Computed values

The reaction Si-OH + HBr → Si-Br + H2O of one molecule with one Si-OH bond in amorphous SiO$_{2}$ containing one OH for every six silicon atoms (simulated as Si$_{36}$O$_{75}$H$_{6}$) (typical-bond average, N = 3) was studied in r2SCAN+rVV10 (remark: this method missed its lab check on reaction energies; the glass is a bond-switching model; at some sites it includes a lasting rearrangement of the glass), where its ΔE$_{rxn}$ (vs. free molecule + empty glass, by-product removed to the gas phase, negative = favourable) equals 0.53 eV.
the conversion of adsorbed MoO$_{2}$I$_{2}$ and adsorbed aluminum into adsorbed MoO$_{2}$I and adsorbed AlI on Mo(111) was studied in harmonic transition-state theory on rev-vdW-DF2 (remark: this method missed its lab check on barriers; a bond is so stretched that an adsorbate may be little more than its pieces; the barrier may be far too high, as the path may not begin at the reactant's lowest pose), where its common logarithm of the rate constant of the forward reaction in s⁻¹ per site, at 200 °C and unit coverages equals 1.7, its common logarithm of the rate constant of the forward reaction in s⁻¹ per site, at 300 °C and unit coverages equals 3.7 and its common logarithm of the rate constant of the forward reaction in s⁻¹ per site, at 400 °C and unit coverages equals 5.0.
Within r²SCAN, an O atom (neighbours Zn at 1.93 Å (which has 4 O), Zn at 1.97 Å (4 O), Zn at 2.14 Å (5 O), Zn at 2.24 Å (4 O); 2.74 Å from the defect) at interstitial H (charge -1; as H on metal; nearest metals Zn at 1.6 Å, Zn at 1.7 Å, Zn at 2.3 Å, Zn at 2.5 Å and Ga at 2.9 Å) in amorphous Ga-Zn oxide (Ga:Zn = 1:2) (remark: such values missed their lab check; a learned potential made the glass; usually not the lowest form at this charge; the sign means little, as η is near 1) is found to have a ¹⁷O C_Q of 2.36 MHz and an EFG asymmetry parameter η of 0.92.
Within r2SCAN on HSE06 geometries, silicon at the aluminum position next to hafnium at the aluminum position in AlN (charge -1, spin 1/2, about Cs symmetry, nucleus: Al with 4 N at 1.88 to 1.90 Å, 5.29 Å from the atom with the most spin, mean of 2 alike) (remark: the isotropic part lacks core polarization) is found to have an isotropic component of the aluminum-27 hyperfine interaction of 12.6 MHz and a b(²⁷Al) = (A$_{∥}$ − A$_{iso}$)/2 of 0.77 MHz.